First-principles data

Within DFT (PBEsol), Cs3TaO4 (Imm2) is found to have a computed band gap of 3.42 eV.

zinc lanthanum gold telluride (Zn2LaAuTe4) (No. 10) (external pressure of 1 GPa) was studied in hybrid DFT (HSE06) (remark: doubtful), where its computed band gap equals 0.25 eV.

Within hybrid DFT (HSE06), tin bismuth sulfide (SnBiS) (No. 12) (external pressure of 6 GPa) is found to have a computed band gap of 0.00 eV.

Within DFT (r2SCAN), Sn4Ge10SiC (P1) (-2.25% biaxial strain in the (001) plane) is found to have a computed band gap of 0.00 eV.

Within hybrid DFT (HSE06), GdSn3 (Pm-3m) (remark: not the ground state) is found to have a computed band gap of 0.00 eV.

hafnium niobium chromium nitride (HfNb2Cr2N5) (No. 44) was studied in TASK, where its computed band gap equals 0.00 eV.

Within hybrid DFT (HSE06), the Co-Pd-Au-In compound CoPdAu2In (No. 156) (+1% uniaxial strain parallel to [0001]) is found to have a computed band gap of 0.00 eV.

magnesium mercury zinc sulfide (Mg2HgZn2S5) (No. 119) was studied in hybrid DFT (HSE06), where its computed band gap equals 2.58 eV.